When the neutral complex [As(C2H4NO2)(OH)2] in water (seesaw, singlet, ligand bound by 1 amine N and 1 carboxyl O; ligand, in any protonation state: glycinate) is calculated with ωB97M-V/SMD//B3LYP-D4 with no outer waters, the Wiberg bond index between As and the amine N of the ligand is 0.59, the As–O(carboxy) WBI is 0.17, the As–OH Wiberg bond index (min) is 0.77 and the greatest Wiberg bond index from As to a hydroxido ligand is 0.84.